compound & space group & functional & result \\
\hline
CaPO$_{3}$ & P2$_{1}$/c & r2SCAN+SOC & valence spin splitting 0.00 meV; valence spin splitting coefficient α 0.00 eV Å; conduction spin splitting 0.00 meV; conduction spin splitting coefficient α 0.00 eV Å \\
Na$_{2}$Ca$_{2}$IrO$_{6}$ & C2/m & DFT (r2SCAN) & nearest neighbours (Ir–O) 1.94 Å; nearest neighbours (Ca–O) 2.30 Å; nearest neighbours (Na–O) 2.35 Å \\
Ag$_{2}$CdSiSe$_{3}$S & Cm & r2SCAN+rVV10 shifted to the HSE06 gap & computed onset above band gap 0.20 eV; onset of direct absorption at 10 per μm 2.98 eV; direct absorption at 589 nm 2.8 per μm; efficiency of an ideal solar cell 0.5 μm thick by direct absorption 23.8 % \\
PaRu3Ga2 & P-3m1 & DFT (r2SCAN) & mean Bader charge (Pa) 1.38 e; mean Bader charge (Ru) -0.66 e; mean Bader charge (Ga) 0.30 e \\
Ba2Cu3GaSn4 & P-4m2 & DFT (r2SCAN) & plasma frequency 4.34 eV; rms Fermi velocity 6.90 ×10⁵ m/s; resistivity times mean free path 19.1 ×10⁻¹⁶ Ω m²; lowest plasma frequency 2.57 eV; highest plasma frequency 5.00 eV; resistivity times mean free path along best axis 14.7 ×10⁻¹⁶ Ω m² \\
Mg$_{8}$CuIn$_{2}$ & Immm & DFT (r2SCAN) & colour CIELAB (L*) 91; colour CIELAB (a*) 0.00; colour CIELAB (b*) -2; colour CIELAB (C*) 2 \\
CaBiCr$_{2}$O$_{8}$ & F222 & r2SCAN+U & shear modulus 32.0 GPa; Young's modulus 86.8 GPa; Poisson ratio 0.35; density 4.81 g/cm³; hydrostatic bulk modulus 96.4 GPa; universal anisotropy index 4.0 \\
La$_{2}$CoGe$_{3}$ & Fmmm & DFT (r2SCAN) & states at the Fermi level per eV per atom of its element (La 5d) 0.27; states at the Fermi level per eV per atom of its element (La 4f) 0.024; states at the Fermi level per eV per atom of its element (Co 3d) 0.38; states at the Fermi level per eV per atom of its element (Ge 4s) 0.002; states at the Fermi level per eV per atom of its element (Ge 4p) 0.068 \\